Computed values

According to DFT-HSE06, Cd3SnTeSe3 [Fmm2] has a DOS within ~0.4 eV of EF of 0.111 states/eV per atom.

At the HSEsol level, Ag substituting for Mg in MgYPd [P-62m] (1 in 9) shows a DOS within ~0.4 eV of EF of 0.600 states/eV per atom.

At the SG4 level, La4NP2Bi [Cmcm] shows a DOS within ~0.4 eV of EF of 0.250 states/eV per atom.

At the MS-PBEl level, a neutral nickel self-interstitial (Ni_i) in BiIn2Ni2 [P3m1] (30-atom simulation cell) shows a DOS within ~0.4 eV of EF of 0.480 states/eV per atom.